Simulation summary

monoclinic LiV7As8 (C2/m) by DFT (r2SCAN) => G 65 GPa, Young's modulus E 160 GPa
K4CaAl2H12 (R-3m) by DFT (r2SCAN) => bulk modulus K 26 GPa
orthorhombic rubidium metaphosphate (RbPO3) (P2_12_12_1), (001)-oriented surface by DFT (r2SCAN) => IP 6.42 eV
monoclinic CuZn2O3 (Pm) by DFT (r2SCAN) => site magnetic moment (max.) 0.61 Bohr magnetons, saturation magnetization 0.00 T, E(lowest non-FM order) − E(FM) -4 meV per magnetic atom